First-principles data

cubic Fr$_2$NiF$_6$ (space group Fm-3m, no. 225), (001) biaxial strain, ε$_∥$ = +1.5%, ε$_⊥$ = 0; HSE06 (remark: doubtful); electron effective mass m*: 5.29 m_0
orthorhombic Sc$_3$Ga$_2$Al$_3$P$_8$ (space group Cmm2, no. 35), (001) biaxial strain, ε$_∥$ = +1.6%, ε$_⊥$ = 0; HSE06; computed minimum direct energy gap: 1.754 eV